Computed values

formula, system, theory, remark, result
gaseous Ru(SiH3)Cp, -, r2SCAN-D4//ωB97X-D3(BJ), -, E(triplet) − E(singlet) 46.3 kJ mol⁻¹
gaseous PtO(CH3)2(cod), "cod: 1,5-cyclooctadiene", PW6B95-D3(BJ)//ωB97X-D3(BJ), "a species has a lower, rearranged form", E(triplet) − E(singlet) 41.7 kJ mol⁻¹
gaseous Ni(triaz)2, "triaz: 1,3-diisopropyltriazenido", ωB97M(2)//PBE0-D3(BJ), a ground state's spin is unsure, "singlet–triplet splitting, ET − ES 77.0 kJ mol⁻¹"